Calculated properties

Crystal & Space group & Case & Theory & Remark & Result \\
\hline
the gas-phase reaction ZnH(hmds) → Zn + SiMe3(NHSiMe3) & - & hmds: bis(trimethylsilyl)amido & transition-state theory on r2SCAN-D4//PBE0-D3(BJ) & not checked against measurements & base-10 logarithm of the high-pressure limiting rate constant (in s⁻¹) at 200 °C -16.3; base-10 logarithm of the high-pressure limiting rate constant (in s⁻¹) at 300 °C -11.1; base-10 logarithm of the high-pressure limiting rate constant (in s⁻¹) at 400 °C -7.4 \\
α-alumina & R$\bar{3}$c, #167 & aluminum-site zirconium (Zr$_{Al}$), charge 0, spin 1/2, about C1 symmetry, nucleus: O with 3 Al at 1.82 to 1.94 Å and 1 Zr at 2.09 Å, 2.09 Å from the atom with the most spin & HSE & - & ¹⁷O isotropic hyperfine coupling constant 0.04 MHz; axial component of the ¹⁷O hyperfine tensor, (A∥ − A$_{iso}$)/2 -5.30 MHz; e²qQ/h for ¹⁷O -2.70 MHz; EFG asymmetry (V$_{xx}$ − V$_{yy}$)/V$_{zz}$ 0.79; integrated spin magnetization in the atom's Voronoi volume 0.062 electrons; p contribution to the site's PAW-sphere spin magnetisation 0.013 electrons \\
cation-codoped polar orthorhombic Hf$_{0.5}$Zr$_{0.5}$O$_2$ containing Y (3.12% of cation sites) and Ta (3.12% of cation sites) & - & σ = 0, Hf$_{15}$Zr$_{15}$YTaO$_{64}$ SQS (one configuration), monodomain, direction 1 = longest axis, direction 3 = +P defined from the fluorite structure & r²SCAN & not checked against measurements & piezoelectric tensor element e33 -1.42 C m⁻²; piezoelectric tensor element e31 -2.03 C m⁻²; piezoelectric tensor element e32 -1.68 C m⁻²; piezoelectric tensor element e15 -0.32 C m⁻²; piezoelectric tensor element e24 0.68 C m⁻² \\
the gas-phase ion-pair formation e⁻ + PdCp(NH2) → Pd(NH2)⁺ + Cp⁻ + e⁻ & - & - & ωB97M-V//ωB97X-D3(BJ) & not checked against measurements & thermodynamic energy threshold E$_{thr}$ at 0 K 8.07 eV \\
ZrO$_2$:Sc (Pca2₁, 6.25% cation-site substitution, 1.56% of O sites vacant for charge balance) & - & (001) film, in-plane biaxial strain 0%, a single quasi-random Zr$_{30}$Sc$_2$O$_{63}$ configuration, best (lowest) unconstrained path found for reversing P in 32 f.u. & r2SCAN+rVV10 & - & volume per cation at the transition state 33.93 Å3; theoretical VBM–CBM gap (at the transition state) 3.99 eV \\
bare Ru(0001) & - & reaction [C6H5N]H* + Hf(NMe2)4 → [C6H5N]Hf(NMe2)3* + HNMe2 (Hf(NMe2)4 = tetrakis(dimethylamido)hafnium) at a full inhibitor layer of aniline (bound by aniline → C6H6N* + ½ H2; 1.9 per nm²), 1.57 nm² cell & r2SCAN+rVV10 & - & Bader charge of the reacting H atom at the transition state 0.45 e; Bader charge of the reacting Hf atom at the transition state 2.44 e \\
Si3N4 & - & recoiling N atom, β-Si3N4 structure, on a threefold axis, bonded to 3 Si, 182-atom cell at 0 K, kicked about 3° off [-1010], 50° from pointing at a bonded neighbour, on a line that passes 1.3 Å from the Si atom 1.1 Å ahead & r2SCAN molecular dynamics & - & greatest distance of the primary recoil atom from its original site for an initial kinetic energy of 11.9 eV 1.64 angstrom; greatest distance of the primary recoil atom from its original site for an initial kinetic energy of 13.1 eV 2.11 angstrom; greatest distance of the primary recoil atom from its original site for an initial kinetic energy of 14.3 eV 2.23 angstrom; greatest distance of the primary recoil atom from its original site for an initial kinetic energy of 17.2 eV 2.53 angstrom; greatest distance of the primary recoil atom from its original site for an initial kinetic energy of 20.6 eV 2.80 angstrom; greatest distance of the primary recoil atom from its original site for an initial kinetic energy of 22.6 eV 2.92 angstrom \\
gaseous GeMe3(OCH2CF3) & - & name: trimethyl(2,2,2-trifluoroethoxy)germane & ωB97M-V//ωB97X-D3(BJ) & the ion is at best metastable & Ge 4p character of the added electron's orbital in the geometry-optimised anion 41 %; Ge 4s character of the added electron's orbital in the geometry-optimised anion 16 %; C 2p character of the added electron's orbital in the geometry-optimised anion 12 %; O 2p character of the added electron's orbital in the geometry-optimised anion 11 %; H 1s character of the added electron's orbital in the geometry-optimised anion 7 %; C 2s character of the added electron's orbital in the geometry-optimised anion 4 % \\
antiparallel bilayer of GaSe in AbbA BaaB stacking & - & stacking listed bottom to top, anions in uppercase & rev-vdW-DF2 & not checked against measurements & valence band edge E$_v$ relative to the vacuum above the top surface -5.685 eV; E$_C$ − E$_{vac}$,top -4.295 eV \\
entrance-channel complex of the gas-phase MoOCl$_3$ + SiH$_2$I$_2$ → MoOCl$_2$I + SiH$_2$ClI exchange reaction & - & multiplicity = 2 & PBE0-D3(BJ)//ωB97X-D3(BJ) & not checked against measurements & H$_{rel}$ (298 K, separated reactants as zero) -37.8 kJ mol⁻¹ \\
Sn$_2$La & Cmmm, #65 & crystal structure from r2SCAN, cell edges a, c, b in order of increasing length & HSE & - & mean Fermi velocity v$_F$ 8.11 ×10⁵ m/s \\
additional N atom in a-WN & - & mean across supercells, quantum tunneling not included & r2SCAN + harmonic transition-state theory & not checked against measurements; a cell of the glass isn't fully settled; a saddle's energy may be too low, if the glass itself settled; one hop may have a higher saddle; leaves out a cell with no converged saddle; exchange with the host's own atoms wasn't searched, and may be easier; for H in metallic glasses such barriers are mostly above the measured ones; a learned potential made the glass; may be off by several orders of magnitude & decadic logarithm of the 25 °C diffusion constant in m²/s -53.1; decadic logarithm of the 100 °C diffusion constant in m²/s -43.7; decadic logarithm of the 400 °C diffusion constant in m²/s -27.2 \\
MoSi$_2$ (molybdenum disilicide) & I4/mmm, #139 & freestanding 0.68 nm (110) film, slab of 3 atomic layers, ordered O adlayer (5.6 atoms/nm²) on the top surface, 300 K, transport along [1$\bar{1}$0] & RPBE on rescaled r2SCAN geometries & not checked against measurements & width-normalized ballistic conductance at ΔE$_F$ = -0.2 eV 3.78 G₀/nm; width-normalized ballistic conductance at ΔE$_F$ = -0.1 eV 3.06 G₀/nm; width-normalized ballistic conductance at ΔE$_F$ = +0.1 eV 3.62 G₀/nm; width-normalized ballistic conductance at ΔE$_F$ = +0.2 eV 3.78 G₀/nm \\
clean (110) facet of W & - & reaction [C4H7O]* + MoOCl4 → Cl* + [C4H7O]MoOCl3* at a full inhibitor layer of butanal (bound by butanal → C4H7O* + ½ H2; 4.0 per nm²), at a gas pressure of 10 Pa, in a 1.48 nm² simulation cell & transition-state theory on rev-vdW-DF2//r2SCAN+rVV10 & not checked against measurements; from a constrained structure, not a true saddle; the adsorbed precursor is ionized, so this holds only at about one per cell; the product can fall back, so it assumes a further step that takes 1 s; the top may be a constrained point on the way into the layer; with estimated vibrations & log10 of the site-normalised net rate (s⁻¹) at 250 °C, parallel reactions not considered -1.9; log10 of the site-normalised net rate (s⁻¹) at 400 °C, parallel reactions not considered -4.7; log10 of the site-normalised net rate (s⁻¹) at 550 °C, parallel reactions not considered -6.4 \\
alpha-cristobalite SiO$_2$ (101) surface carrying 4.9 × 10¹⁴ single silanols/cm² & - & band of the symmetric C-H stretch of CH3 bonded to O (one mode per cell) at the reacting site after the step O-H* + Hf(MeCp)2Me(OMe) → O-Hf(MeCp)2(OMe)* + CH4, lateral cell size 1.6 nm² & rev-vdW-DF2 & not checked against measurements; the product may have lower forms & IR intensity per cell from the dynamic dipole normal to the surface 22 km/mol \\
gaseous GaMe2(NH2) & - & name: amidodimethylgallium & r2SCAN-D4//ωB97X-D3(BJ) & not checked against measurements; the ion is at best metastable & adiabatic electron affinity EA_ad -0.18 eV; anion vertical detachment energy 0.49 eV \\
aqueous Si(CH3)3-OSi(CH3)2(OSi(CH3)3) & - & initial state, bond at the dash not yet attacked & ωB97M-V/SMD//B3LYP-D4 & - & Wiberg index of the scissile Si–O bond to the leaving group 0.72; IAO net charge q(Si) of the central atom 1.59 e; partial charge on the leaving oxygen from intrinsic atomic orbital analysis -1.00 e; ε$_{HOMO}$ -9.919 eV; E$_{LUMO}$ (possibly a diffuse state) 0.981 eV \\
gaseous GaMe(Me-amd)⁻ & - & singlet, anion of: (N,N'-dimethylacetamidinato)(methyl)gallium & ωB97X-D3(BJ) & - & Hirshfeld charge on Ga -0.15 e; Hirshfeld partial charge on the methyl (Me) ligand -0.38 e; Hirshfeld charge on the N,N'-dimethylacetamidinato ligand -0.47 e \\
reduced-density amorphous InGaZnO$_4$ (ρ = 4.75 g cm⁻³) & - & O atom (bonded to 2 In, 1 Ga and 1 Zn; 3.34 Å from the defect) at an O vacancy (charge +2; the missing O was bonded to 1 In and 2 Ga; nearest metals In at 2.5 Å, Ga at 2.6 Å, Ga at 2.8 Å, Zn at 3.3 Å and Zn at 3.3 Å) & HSE06 on r2SCAN geometries & such values missed their lab check; a learned potential made the glass; the sign means little, as η is near 1 & ¹⁷O quadrupole coupling constant (C_Q) 3.70 MHz \\
4H-silicon carbide & - & interstitial cobalt (Co$_{i}$), 4H polytype, charge +1, spin 1, about C3v symmetry, nucleus: Co with 6 C at 2.12 to 2.29 Å and 6 Si at 2.12 to 2.53 Å, part of the defect and with the most spin & r2SCAN on HSE06 geometries & - & integrated spin magnetization in the atom's Voronoi volume 1.592 electrons \\
an isolated pair of neutral Cl and La atoms & - & lowest electronic state found, relative to the separate atoms & scalar-relativistic CCSD(T) & not checked against measurements & interaction energy at a separation of 0.9 Å 250.9 eV; interaction energy at a separation of 1 Å 171.9 eV; interaction energy at a separation of 1.1 Å 117.8 eV; interaction energy at a separation of 1.2 Å 79.28 eV; interaction energy at a separation of 1.3 Å 52.72 eV; interaction energy at a separation of 1.4 Å 34.96 eV \\
gas-phase ion-pair formation e⁻ + Ni(MeCp)F → NiF⁻ + MeCp⁺ + e⁻ & - & - & B2GP-PLYP-D3(BJ)//ωB97X-D3(BJ) & not checked against measurements; a ground state's spin is unsure & thermodynamic energy threshold E$_{thr}$ at 0 K 10.03 eV \\
amorphous indium gallium zinc oxide with an atomic ratio of In:Ga:Zn = 3:1:2 & - & O atom (bonded to 2 In and 1 Zn; 3.36 Å from the defect) at interstitial H (charge -1; as H on metal; nearest metals Ga at 1.7 Å, In at 1.9 Å, Zn at 2.2 Å, Ga at 3.0 Å and In at 3.4 Å) & LAK on r2SCAN geometries & such values missed their lab check; a learned potential made the glass; the structure isn't a minimum in HSE06; usually not the lowest form at this charge & ¹⁷O quadrupole coupling constant (C_Q) 3.99 MHz \\
SiI$_3$OC(CH$_3$)(CHC(CH$_3$)(O)) adsorbed on Co/Si-terminated CoSi$_2$(110) & - & - & optB88-vdW//rev-vdW-DF2 & the same calculation in rev-vdW-DF2 missed its lab check; a lower, chelated state may have been missed & adsorption energy ΔE$_{ads}$ (exothermic negative) -2.21 eV; formation energy relative to CH$_4$(g), H$_2$O(g), SiH$_4$(g), HI(g) and H$_2$(g) 0.49 eV \\